First-principles data

Formula  Symmetry  Case  Method  Remark  Result
Au2Sb  P6_3/mmc  (0001) surface plane, 8.6-Å-thick slab  DFT-r2SCAN  -  mean distance to the nearest neighbour 2.741 Å; distance between the film's outermost nuclei 7.322 Å; shortest distance between two atoms 2.739 Å
Al3Cu3Ni  R3m  (11-20) surface plane, 4.0-Å-thick slab  EAM (force field)  -  surface energy 1.56 J/m2
As3Ga3InP  P1  Be_{Ga} (next to 3 As and 1 P), substituted fraction x = 1/12  PET-OMat-S (machine-learned potential)  -  substitution energy 0.44 eV
Fe2Mn2Ni3  I4mm  Pt_{Ni} (next to 4 Fe, 4 Mn and 4 Ni), 16.7% Pt-doped  DFT-PBEsol  doubtful  density of states within about 0.4 eV of the Fermi level 1.203 states/eV per atom; spin polarisation near the Fermi level 10.70 %; net spin moment of the cell 10.02 μB; largest spin moment on one atom 2.512 μB